DFT results

At the r2SCAN meta-GGA level, an isolated Ir solute atom in tetragonal diplatinum silicide shows a ΔH_sol(Ir on Pt site) of -0.89 eV, a solution energy of Ir on the Pt site at saturation of -0.07 eV, a misfit volume of substitutional iridium on the platinum sublattice of -1.4 Å^3 and an Ir_Pt–vacancy binding energy of -0.02 eV.